DFT results

monoclinic Ga3O6Rh (space group P21/m) / HSE06 / calculated Eg^dir 3.31 eV
orthorhombic PbS (space group Cmcm) / HSE06 / calculated Eg^dir 1.68 eV; vs observed: PbS (rocksalt, Fm-3m): smallest direct gap 0.41 eV (300 K, direct)